{"compound": "V_O–H complex near the a-SiO2/a-InGaZnO4 interface, model 2", "system": "z = 5.7 Å into amorphous SiO2, with z = 0 at interface 2", "method": "r²SCAN", "remark": "one site in one model; the passivant doesn't stay bonded at the defect; its depth differs with its charge; this method missed its lab check", "bond length O-H (q = +3) [Å]": 0.972, "harmonic O-H stretching-mode wavenumber (q = +3) [cm^-1]": 3557, "anharmonic O-H stretch vibration wavenumber, q = +3 [cm^-1]": 3304, "harmonic O-D stretch wavenumber at charge state +3 [cm^-1]": 2590, "anharmonic fundamental O–²H stretch wavenumber, charge state +3 [cm^-1]": 2456}